Computed values

## HfTaC2 [P3m1], Nb substituting for Hf (site 1 of 3), 1 in 9
r2SCAN results
remark: doubtful
substitution energy: 1.0 eV

## Pt6Cu5As [#71]
PBEsol results
energy of formation: -0.2 eV/atom

## Au2Cu8Si, (100) film, roughly 13 angstroms thick, using the ordered phase's crystallographic axes, outermost gold atoms replaced by silver
HSE06 results
remark: doubtful
density of states within about 0.2 eV of the Fermi level: 0.236 states/eV per atom

## Pt6Ni5P (001) surface [#71], film thickness 17.2 Å
r2SCAN+rVV10 results
remark: doubtful: it includes the strain energy of another functional's geometry
surface energy: 2.4 J/m2

## Rh2Pd7 (10-10) surface [#162], film thickness 16.3 Å
optPBE-vdW results
remark: doubtful: it includes the strain energy of another functional's geometry
surface energy: 1.9 J/m2

## CdZn3S2Se2 [#8], cadmium-site copper, 1 out of 4
r2SCAN+rVV10+SOC results
remark: doubtful: it includes the strain energy of another functional's geometry
substitution energy: 1.5 eV

## LiIrF6 (10-10) surface [#148], film thickness 4.5 Å
r2SCAN results
surface energy: 0.2 J/m2

## Cr2InCl6 (11-20) surface [#162], film thickness 12.4 Å
HSE06 results
electron affinity: 5.4 eV

## HfZrSn2S8 [I-4m2]
PET-MAD-S 1.6 (machine-learned potential) results
lowest optical phonon at the zone centre (negative if imaginary): -55.54 cm⁻¹

## BaCo2F6 (11-20) surface [#162], film thickness 8.0 Å
PBEsol results
electron affinity: 4.5 eV

## FeCo6Ga3 [P21/m], (010) surface, 4.0 Å film
HSE06 results
theoretical band gap: 0.0 eV

## Ca8BiSb5 [#82]
r2SCAN results
density of states within about 0.4 eV of the Fermi level: 0.591 states/eV per atom

## Ta2Au [Fmmm]
HSE03 results
density of states within about 0.4 eV of the Fermi level: 0.562 states/eV per atom

## Ta3B4 [#71], tantalum-site vanadium (12-fold site), 1 out of 15
r2SCAN results
density of states within about 0.4 eV of the Fermi level: 0.278 states/eV per atom

## HPbOI [#12], sheet, 2-layer stack
r2SCAN+rVV10 results
theoretical smallest direct gap: 2.629 eV

## PdSiSe3 [#12]
rev-vdW-DF2 results
mean electron mass: 0.33 m_e